HSE06 on r2SCAN geometries run on InGaZnO4 with an amorphous structure, O atom (bonded to 2 In, 1 Ga and 1 Zn; to 2 In and 1 Ga without the defect; 3.50 Å from the defect) at interstitial H (charge -1; as a hydroxyl; nearest metals Ga at 2.5 Å, In at 2.7 Å, In at 2.9 Å, In at 2.9 Å and Zn at 3.0 Å) (remark: such values missed their lab check; a learned potential made the glass; it may ionize in a larger cell; metals trap two of the electrons, and in HSE06 such forms are almost never as stable as charge +1; includes a lasting rearrangement of the glass; the sign means little, as η is near 1) finished: ¹⁷O quadrupolar coupling constant C_Q = 3.75 MHz